DFT results

[hybrid DFT (HSE06)] ZnCdGaNO2 (P21): mixing energy relative to Zn2GaNO2 and Cd2GaNO2 in the Cmc21 structure = 1.926 meV atom⁻¹